First-principles data

PBEsol predicts that V<sub>Ga</sub><sup>×</sup> in BaPtGa [P2<sub>1</sub>3, No. 198] (24-atom cell) has a DOS within ~0.4 eV of E<sub>F</sub> of 0.569 states/eV per atom.
HSE06 gives the (010) surface of LaRhSi2 [P21/m] (8.2 Å film) a calculated electronic band gap of 0.00 eV. In experiments on bulk LaRhSi2 (oC16 (CeNiSi2 type), Cmcm), the band gap is 0 eV (a metal, no gap).
PBEsol+DMFT gives Zn<sub>Fe</sub> in Co<sub>2</sub>FeAl [Fm-3m, No. 225] (1 in 8) a largest long-lived d-shell local moment in the paramagnetic state of 2.569 Bohr magnetons and a largest equal-time local magnetic moment of any d shell of 2.782 Bohr magnetons.
HSE06 predicts that a (11-20)-oriented surface of NiPt [P3m1, No. 156] (6.7 Å film) has a magnetization M of 0.75 μ_B/atom.